Calculated properties

## AlZnPr₂ (P4/mmm)
DFT-r2SCAN results
shear modulus G: 27 GPa
Young's modulus of elasticity: 70 GPa

## Zr₅S₂ (C2/c)
DFT-r2SCAN results
shear modulus G: 47 GPa
Young's modulus of elasticity: 124 GPa

## HfCuRbS₃ (Cmcm)
DFT-r2SCAN results
shear modulus G: 30 GPa
Young's modulus of elasticity: 73 GPa

## Rh₂ReTi₃ (P3̄m1)
DFT-r2SCAN results
shear modulus G: 83 GPa
Young's modulus of elasticity: 221 GPa

## Gd₂SBr₂ (R3̄m)
r2SCAN+rVV10 results
shear modulus G: 16 GPa
Young's modulus of elasticity: 41 GPa

## Te₅O₄F₂₂ (I4₁/a)
r2SCAN+rVV10 results
shear modulus G: 7 GPa
Young's modulus of elasticity: 18 GPa

## Ni7Cu3 (C2/m)
DFT-r2SCAN results
shear modulus G: 86 GPa
Young's modulus of elasticity: 227 GPa

## Mg4Hg11CoS16 (I-42m)
r2SCAN+rVV10 results
shear modulus G: 15 GPa
Young's modulus of elasticity: 43 GPa